First-principles data

Formula & Symmetry & Functional & Formation energy from the elements [eV/atom] & measured \\
\hline
BaSeO$_3$ (barium selenite) & R3c & r2SCAN & -1.99 & BaSeO3 (P21/m): formation enthalpy = -1040.6 kJ/mol (single crystal, 298 K) \\